Simulation summary

We ran RPBE ΔSCF on r²SCAN+rVV10 geometries on an Al atom (bonded to C and 2 Cl, and to 2 Ru and Al of the surface) of intact adsorbed AlMeCl2 on pristine RuAl (110) facet (at a coverage of 1.00/nm²) (remark: its lab check passed, but had no case like this; its calibration, in a metal, may not carry over; at best metastable, as a reacted form is lower) and found that its EB(Al 2p3/2) (EF = 0, calibrated to one experimental line) is 73.21 eV.
We ran r²SCAN ΔSCF on r²SCAN+rVV10 geometries on an Al atom (bonded to 4 Cl) of intact adsorbed Al2Cl6 on hydroxylated α-cristobalite SiO2(101) (single silanols, 4.9 OH/nm²) (at a coverage of 0.61/nm²) (remark: its lab check passed, but had no case like this; partly dissociated, with a bond stretched by over 18%; its calibration, in a metal, may not carry over; at best metastable, as a reacted form is lower) and found that its Al 2p3/2 binding energy (referenced to the vacuum level of the adsorbate-free surface, calibrated to one measured line) is 81.22 eV.
When an Al atom (in C2H6Al; bonded to 2 C, and to 2 F of the surface) of reacted AlMe3 (split into C2H6AlF (with F from the slab, on F) and CH3 (on Si)) on dimerized Si(100) (2×1) with a monolayer of F, one on each dimer atom (at a coverage of 0.85/nm²) is calculated with r²SCAN ΔSCF on r²SCAN+rVV10 geometries (remark: its lab check passed, but had no case like this; its calibration, in a metal, may not carry over; other products may be lower), the Al 2p3/2 binding energy (referenced to the vacuum level of the adsorbate-free surface, calibrated to one measured line) is 79.70 eV.
When a surface Al atom (bonded to F and 3 N; 1.7 Å below the adsorbate-free surface's top heavy atom) beside reacted AlMe2Cl (split into C2H6Al (on Al and F) and Cl (on Al)) on (0001)-oriented AlN with three-quarters of a monolayer of fluorine atoms, referenced to the topmost aluminum layer (at a coverage of 1.00/nm²) is calculated with HSE06 ΔSCF on r²SCAN+rVV10 geometries (remark: its lab check passed, but had no case like this; the slab has an unscreened polarization field; the slab's own field lowers the top's lines by roughly 0.55 eV against the substrate's; its calibration, in a metal, may not carry over; other products may be lower), the Al 2p3/2 binding energy (referenced to the vacuum level of the adsorbate-free surface, calibrated to one measured line) is 79.74 eV.
We ran HSE06 ΔSCF on r²SCAN+rVV10 geometries on a surface Al atom (bonded to 3 O, and to Cl of the adsorbate; 0.4 Å above the adsorbate-free surface's top heavy atom) beside reacted Si2Cl6 (split into Cl5Si2 (on Al and O) and Cl (on Al)) on pristine α-Al2O3(0001) (at a coverage of 0.73/nm²) (remark: its lab check passed, but had no case like this; its calibration, in a metal, may not carry over; other products may be lower) and found that its Al 2p3/2 binding energy (referenced to the vacuum level of the adsorbate-free surface, calibrated to one measured line) is 79.25 eV.
We ran PBEsol ΔSCF on r²SCAN+rVV10 geometries on an Al atom (bonded to 3 C, and to O of the surface) of intact adsorbed AlMe3 on O/TiN(111) (1 ML in bulk-continuation N sites, 1/3 of the O present as OH) (at a coverage of 1.08/nm²) (remark: its lab check passed, but had no case like this; an idealized termination; its calibration, in a metal, may not carry over) and found that its EB(Al 2p3/2) (EF = 0, calibrated to one experimental line) is 72.58 eV.
When a surface Al atom (bonded to 6 Al, and to N of the adsorbate; 0.6 Å above the adsorbate-free surface's top heavy atom) beside the adsorbed product of the step Hf(NMe2)4 → Hf(NMe2)3* + NMe2* on bare Al(111) (coverage 0.91 per nm²) is calculated with PBEsol ΔSCF on r²SCAN+rVV10 geometries (remark: its lab check passed, but had no case like this; the product may have lower forms), the EB(Al 2p3/2) (EF = 0, calibrated to one experimental line) is 72.80 eV and the Al 2p3/2 core-level shift with respect to the substrate line is 0.15 eV.
When an Al atom (bonded to F and 2 C) of gaseous fluorodimethylaluminium (AlMe2F) (isolated molecule) is calculated with r²SCAN ΔSCF on r²SCAN+rVV10 geometries (remark: its lab check passed, but lacked some of these elements; its calibration, in a metal, may not carry over), the Al 2p3/2 CEBE (vs. vacuum, calibrated to one measured line) is 80.47 eV.
When an Al atom (in C3H9AlN; bonded to N, and to O and 2 Ru of the surface) of reacted AlH3(NMe3) (split into C3H11AlN (on O and Ru) and H (on Ru)) on Ru(0001)-(2×2) with 0.25 ML of O in hcp sites (at a coverage of 0.99/nm²) is calculated with RPBE ΔSCF on r²SCAN+rVV10 geometries (remark: its lab check passed, but had no case like this; its calibration, in a metal, may not carry over; other products may be lower), the EB(Al 2p3/2) (EF = 0, calibrated to one experimental line) is 72.99 eV.
When an Al atom (bonded to 3 Cl, and to 2 Mo of the surface) of intact adsorbed AlCl3 on bare Mo(110) surface (at a coverage of 0.89/nm²) is calculated with r²SCAN ΔSCF on r²SCAN+rVV10 geometries (remark: its lab check passed, but had no case like this; its calibration, in a metal, may not carry over; at best metastable, as a reacted form is lower), the EB(Al 2p3/2) (EF = 0, calibrated to one experimental line) is 73.72 eV.
We ran PBEsol ΔSCF on r²SCAN+rVV10 geometries on an Al atom (in AlCl2; bonded to 2 Cl, and to 3 Rh of the surface) of the adsorbed product of the step AlCl3 → AlCl2* + Cl* on bare Rh(111) surface (at a coverage of 1.01/nm²) (remark: its lab check passed, but had no case like this; its calibration, in a metal, may not carry over; the product may have lower forms) and found that its EB(Al 2p3/2) (EF = 0, calibrated to one experimental line) is 72.98 eV.
When a surface Al atom (bonded to 6 Ni and 3 Al, and to 2 O of the adsorbate; 0.1 Å above the adsorbate-free surface's top heavy atom) beside reacted H2O2 (split into 2 × OH (on Al and Ni)) on pristine NiAl (110) facet (at a coverage of 1.08/nm²) is calculated with RPBE ΔSCF on r²SCAN+rVV10 geometries (remark: its lab check passed, but had no case like this; its calibration, in a metal, may not carry over; other products may be lower), the EB(Al 2p3/2) (EF = 0, calibrated to one experimental line) is 73.61 eV.
When an Al atom (bonded to 2 Cl and C, and to 3 Ir of the surface) of intact adsorbed AlMeCl2 on bare Ir(111) (coverage 0.98 per nm²) is calculated with RPBE ΔSCF on r²SCAN+rVV10 geometries (remark: its lab check passed, but had no case like this; its calibration, in a metal, may not carry over), the EB(Al 2p3/2) (EF = 0, calibrated to one experimental line) is 73.50 eV.
We ran r²SCAN ΔSCF on r²SCAN+rVV10 geometries on an Al atom (bonded to 3 H and N) of gaseous (ethyldimethylamine)trihydridoaluminium (AlH3(NEtMe2)) (free gas-phase molecule) (remark: its lab check passed, but lacked some of these elements; its calibration, in a metal, may not carry over) and found that its Al 2p3/2 CEBE (vs. vacuum, calibrated to one measured line) is 78.41 eV.
When an Al atom (bonded to 3 C, and to O of the surface) of intact adsorbed AlMe3 on amorphous InGaZnO4 with a surface OH density of 6.9 nm⁻² (at a coverage of 0.86/nm²) is calculated with PBEsol ΔSCF on r²SCAN+rVV10 geometries (remark: its lab check passed, but had no case like this; one small patch, and a learned potential made the glass; the surface is metastable, as it has a lower form; its calibration, in a metal, may not carry over; at best metastable, as a reacted form is lower), the Al 2p3/2 binding energy (referenced to the vacuum level of the adsorbate-free surface, calibrated to one measured line) is 76.90 eV.